Calculated properties

bare Mo(110), Mo atom (bonded to 5 Cl, and to 2 Mo of the surface) of intact adsorbed MoCl5, coverage 0.89 per nm² / r2SCAN on r2SCAN+rVV10 geometries (remark: may be in another magnetic state; at best metastable, as a reacted form is lower) / Bader charge of Mo (ground state): 1.13 e / Bader charge of Mo (with the core hole, counting its charge): 0.75 e / adsorbate's gain of Bader electrons with the core hole (which overstates the charge transfer): 1.20